Computed values

Au substituting for Se in free-standing monolayer 2H-WSe2 by r2SCAN+rVV10 with spin–orbit coupling (remark: such values missed their lab check) → transition level above valence band (+1/0) 0.35 eV, transition level below conduction band (+1/0) 1.07 eV, transition level relative to the vacuum level (+1/0) -4.74 eV, transition level above valence band (0/-1) 1.28 eV, transition level below conduction band (0/-1) 0.13 eV, transition level relative to the vacuum level (0/-1) -3.81 eV
calcium difluoride in Fm-3m, H interstitial complexed with an O substitutional on F (H_{i}–O_{F}), global-minimum configuration found for each charge state by DD-r2SCAN (remark: the pair may not be bound; not checked against measurements) → transition level above valence band (+2/+1) 2.93 eV, pressure coefficient of the transition level's height above the valence band (+2/+1) -54 meV/GPa, pressure coefficient of the transition level's depth below the conduction band (+2/+1) 125 meV/GPa
argutite (germanium(IV) oxide), Al substitutional on Ge (Al_{Ge}), global-minimum configuration found for each charge state by DD-r2SCAN (remark: not checked against measurements) → transition level above valence band (0/-1) 0.87 eV, pressure coefficient of the transition level's height above the valence band (0/-1) -6 meV/GPa, pressure coefficient of the transition level's depth below the conduction band (0/-1) 58 meV/GPa
cubic gallium monophosphide, Co substitutional on Ga (Co_{Ga}) by HSE (remark: may be too deep; less sure for a partly filled d or f shell; this method missed its lab check) → transition level above valence band (0/-1) 0.25 eV, transition level below conduction band (0/-1) 2.01 eV [experiment: GaP (F-43m): defect level above the valence band 0.41 eV (for Co, acceptor, Ga site), defect level below the conduction band 0.33 eV (for Co, acceptor, one of two levels)]
polar orthorhombic hafnium(IV) oxide in Pca2_1, O vacancy (V_{O}), global-minimum configuration found for each charge state by r²SCAN (remark: its two charges lie on unlike sites or axes; not checked against measurements) → transition level above valence band (+2/+1) 2.93 eV, pressure coefficient of the transition level's height above the valence band (+2/+1) -9 meV/GPa, pressure coefficient of the transition level's depth below the conduction band (+2/+1) 20 meV/GPa
cubic yttrium sesquioxide, H interstitial (H_{i}) by HSE (remark: a lower state may be missing; the host's gap may be too narrow) → transition level above valence band (+1/-1) 3.49 eV, transition level below conduction band (+1/-1) 2.17 eV
α-quartz silicon(IV) oxide, P substitutional on O (P_{O}) by DD-RSH-CAM (remark: the host's gap may be too wide; this method missed its lab check) → transition level above valence band (0/-1) 7.05 eV, transition level below conduction band (0/-1) 3.87 eV
Co substituting for S in free-standing monolayer 2H-WS2 by rev-vdW-DF2 (remark: such values missed their lab check) → transition level above valence band (+1/0) 0.02 eV, transition level below conduction band (+1/0) 1.85 eV, transition level relative to the vacuum level (+1/0) -5.91 eV, transition level above valence band (0/-1) 1.85 eV, transition level below conduction band (0/-1) 0.02 eV, transition level relative to the vacuum level (0/-1) -4.08 eV
N-doped amorphous In-Ga-O (one N_O, In:Ga = 1:1), at an O site with original bond lengths of 1.90 and 1.92 Å (Ga–O) and 2.24 Å (In–O) by HSE (remark: a learned potential made the glass; not checked against measurements, and a related check on crystals missed; one site in one model; may include the glass's own relaxation; includes a lasting rearrangement of the glass) → transition level above valence band (+1/-1) 1.92 eV
ferroelectric orthorhombic zirconium(IV) oxide, Nb substitutional on Zr (Nb_{Zr}) by HSE (remark: less sure for a partly filled d or f shell; the host's gap may be too narrow; this method missed its lab check) → transition level above valence band (+1/0) 3.88 eV, transition level below conduction band (+1/0) 1.64 eV, transition level above valence band (0/-1) 4.38 eV, transition level below conduction band (0/-1) 1.14 eV
Cr adsorbed on free-standing single-layer 2H-MoS2 by r2SCAN+rVV10 with spin–orbit coupling (remark: such values missed their lab check) → transition level above valence band (+1/0) 1.16 eV, transition level below conduction band (+1/0) 0.57 eV, transition level relative to the vacuum level (+1/0) -4.96 eV
4H-carborundum, Ru substitutional on Si (Ru_{Si}), global-minimum configuration found for each charge state by DD-r2SCAN (remark: not checked against measurements) → transition level above valence band (+1/0) 0.87 eV, pressure coefficient of the transition level's height above the valence band (+1/0) 5 meV/GPa, pressure coefficient of the transition level's depth below the conduction band (+1/0) -2 meV/GPa
amorphous HfAl2O5 with one added Ru atom, cell average, taking the minimum-energy configuration from each cell by PBEsol on r2SCAN geometries (remark: not checked against measurements; a learned potential made the glass; this method may prefer other sites) → transition level above valence band (+4/+3) 0.58 eV, transition level above valence band (+3/+2) 0.92 eV
CdI2-type hafnium(IV) sulfide, H substitutional on S (H_{S}) by r2SCAN+rVV10 with HSE06 band edges + a hydrogenic model with r2SCAN's band mass (remark: this method missed its lab check) → transition level above valence band (+1/0) 1.83 eV, transition level below conduction band (+1/0) 0.02 eV
α-germanium(II) selenide, Zn interstitial (Zn_{i}) by r2SCAN+rVV10 with HSE06 band edges (remark: a lower state may be missing) → transition level above valence band (+2/0) 0.67 eV, transition level below conduction band (+2/0) 0.69 eV
rutile TiO2 in P42/mnm, interstitial Pd by HSE (remark: a lower state may be missing; less sure for a partly filled d or f shell; a charge may not be stable; the host's gap is unsure; this method missed its lab check) → transition level above valence band (+1/0) 2.92 eV, transition level below conduction band (+1/0) 0.49 eV
wurtzite zinc monoxide in P6_3mc, H interstitial complexed with an O vacancy (H_{i}–V_{O}), M_tot = 1 μ_B at q = +2, M_tot = 0 μ_B at q = +1, metastable state at q = +1 by r²SCAN (remark: one charge is never the lowest (negative U); the pair isn't bound at some charges; one charge would lose its carrier to a band; this method missed its lab check) → transition level above valence band (+2/+1) -0.07 eV, transition level below conduction band (+2/+1) 1.33 eV
a vacancy of Se beside a vacancy of Se in the same plane in free-standing monolayer 2H-MoSe2 by r2SCAN+rVV10 (remark: such values missed their lab check) → transition level above valence band (0/-1) 1.19 eV, transition level below conduction band (0/-1) 0.38 eV, transition level relative to the vacuum level (0/-1) -4.39 eV, transition level above valence band (-1/-2) 2.05 eV, transition level below conduction band (-1/-2) -0.48 eV, transition level relative to the vacuum level (-1/-2) -3.53 eV
cubic aluminium antimonide, Zn interstitial (Zn_{i}) by DD-RSH-CAM (remark: a lower state may be missing; spin-orbit coupling matters here, and is left out; this method missed its lab check) → transition level above valence band (+1/0) 0.74 eV, transition level below conduction band (+1/0) 1.05 eV
ordered Ge0.25Si0.75 in P-4m2, Ir substitutional on Ge (Ir_{Ge}), chemically ordered alloy by HSE (remark: spin-orbit coupling matters here, and is left out; less sure for a partly filled d or f shell; this method missed its lab check) → transition level above valence band (+1/0) 0.44 eV, transition level below conduction band (+1/0) 0.48 eV, transition level above valence band (0/-1) 0.76 eV, transition level below conduction band (0/-1) 0.16 eV
rutile SnO2 in P42/mnm, Ti on Sn's site, in its lowest form at each charge by HSEsol (remark: not checked against measurements) → transition level above valence band (+1/0) 0.18 eV, pressure coefficient of the transition level's height above the valence band (+1/0) -9 meV/GPa, pressure coefficient of the transition level's depth below the conduction band (+1/0) 62 meV/GPa
ordered Sc0.125Al0.875N in Cm, In substitutional on Al (In_{Al}), atomically ordered alloy, substitution at the 2a Wyckoff site, 4 neighbouring N atoms, average site–N distance 1.91 Å by r2SCAN with HSE06 band edges (remark: a charge may not be stable; the host's gap may be too narrow) → transition level above valence band (0/-1) 5.15 eV, transition level below conduction band (0/-1) 0.20 eV, transition level above valence band (-1/-2) 5.26 eV, transition level below conduction band (-1/-2) 0.08 eV
sapphire (aluminum(III) oxide), O self-interstitial (O_{i}), net spin moment: 1 μB for charge -1, 0 μB for charge -2 by HSE (remark: one charge is never the lowest (negative U)) → transition level above valence band (-1/-2) 3.83 eV, transition level below conduction band (-1/-2) 4.28 eV
zinc-blende GeSi in F-43m, Mn on Si's site by r2SCAN with HSE06 band edges (remark: less sure for a partly filled d or f shell; this method missed its lab check) → transition level above valence band (0/-1) 0.57 eV, transition level below conduction band (0/-1) 0.52 eV